| formula | symmetry | functional | density of states within about 0.2 eV of the Fermi level [states/eV per atom] |
|---|---|---|---|
| HfTiGeSi3 | C2, #5 | revTPSS | 0.346 |